Simulation summary

transition-state theory with Eckart tunneling on PW6B95-D3(BJ)//ωB97X-D3(BJ) run on gas-phase formation of Al(CH₃)Cl₂ and Sn(CH₃)Cl₃ from Al(CH₃)₂Cl and SnCl₄ via ligand exchange (remark: not checked against measurements; overstated, as the saddle lies below the reactants) finished: log10 of the rate constant in cm³ molecule⁻¹ s⁻¹ (100 °C, high-pressure limit) = -14.1, log10 of the rate constant in cm³ molecule⁻¹ s⁻¹ (200 °C, high-pressure limit) = -14.4, log10 of the rate constant in cm³ molecule⁻¹ s⁻¹ (300 °C, high-pressure limit) = -14.5, log10 of the rate constant in cm³ molecule⁻¹ s⁻¹ (400 °C, high-pressure limit) = -14.5
DFT-r2SCAN run on interstitial Y atom in fluorinated silicate glass (SiOF) containing 7% F, charge +3, mean over cells' lowest sites (remark: the glass is a bond-switching model) finished: Bader charge of Y = 2.38 e, net spin moment = 0.0 μB
HSE06 on r2SCAN geometries run on amorphous indium zinc oxide with an atomic In:Zn ratio of 5:1, O atom (bonded to 3 In; 3.08 Å from the defect) at an O vacancy (charge 0; the missing O was bonded to 2 In and 2 Zn; nearest metals In at 1.6 Å, Zn at 1.9 Å, In at 2.2 Å, Zn at 2.7 Å and In at 3.8 Å) (remark: such values missed their lab check; a learned potential made the glass; it may ionize in a larger cell) finished: quadrupole coupling C_Q of ¹⁷O = 5.08 MHz
HSE06//r2SCAN+rVV10 run on initially bare Si(111), with adatoms and rest atoms (2×2), after adsorbing 7.8 Cl per nm², removal of one surface atom as SiCl2(g), 1.53 nm² cell (remark: not checked against measurements; a rebuilt layer, which a real surface needn't reach; an upper bound) finished: removal energy (at the easiest site found, with any ligands taken from the surface) = 3.23 eV
HSE06 on r2SCAN geometries run on a-In₂O₃, O atom (bonded to 4 In; 3.92 Å from the defect) at interstitial H (charge -1; as a hydroxyl; nearest metals In at 2.6 Å, In at 2.7 Å, In at 2.7 Å, In at 2.9 Å and In at 3.5 Å) (remark: such values missed their lab check; a learned potential made the glass; it may ionize in a larger cell; metals trap two of the electrons, and in HSE06 such forms are almost never as stable as charge +1; includes a lasting rearrangement of the glass) finished: quadrupole coupling C_Q of ¹⁷O = 3.15 MHz
r2SCAN+rVV10 run on uncovered GaAs (110) crystal face, etch step COF2(g) → COF (on 1 As) + F (on 1 Ga) (COF2 breaking its C-F bond), 1.35 nm² cell finished: zero-point correction to the adsorption energy before reaction = 0.02 eV, zero-point correction to the reaction energy (from the separated reactants to the product) = -0.02 eV
DFT-r2SCAN run on cubic RuSi in Pm3̄m, under a constant hydrostatic tension of 2 GPa, in tension along [111], other stresses relaxed, stress and strain counted from the hydrostatic state (remark: past the first instability in r2SCAN) finished: transverse strain (along [1-10], at 7.5% tensile strain) = -2.2 %, transverse strain (along [1-10], at 10% tensile strain) = -2.9 %, transverse strain (along [1-10], at 12.5% tensile strain) = -3.4 %, transverse strain (along [1-10], at 15% tensile strain) = -4.0 %, transverse strain (along [1-10], at 17.5% tensile strain) = -4.6 %, transverse strain (along [1-10], at 20% tensile strain) = -5.1 %
r2SCAN + T-matrix and Boltzmann transport run on monoclinic HfO₂ in P2₁/c, N dopant on an O site (NO), threefold O site, charge +4, 1 unpaired electron, N relaxed off the site, like an interstitial beside a vacancy, no free-carrier scattering, 1e20 defects/cm³, averaged over directions (remark: this method missed its lab check on dopants that give free carriers; leaves out scattering by the defect's spin or reorientation; the host's anharmonic force constants fit less well than usual) finished: lattice thermal conductivity at 300 K (with only the defect's mass change) = 13.0 W/(m K)